First-principles data

Compound & Space group & Case & Functional & Remark & Highest zone-center phonon frequency [cm-1] \\
\hline
Hf2BiN & P63/mmc & - & HSE06 & without LO-TO splitting & 476 \\
SrMgAgSn2 & No. 119 & +3% uniaxial deformation along [001], cell otherwise fixed & HSE06 & without LO-TO splitting & 220 \\
ordered In0.5Al0.5As0.75Sb0.25 & No. 160 & +3% uniaxial deformation along [1-100], cell otherwise fixed & PET-OMat-S (machine-learned potential) & without LO-TO splitting & 334 \\
MgScZnNi & No. 216 & - & PET-OMat-S (machine-learned potential) & without LO-TO splitting & 267 \\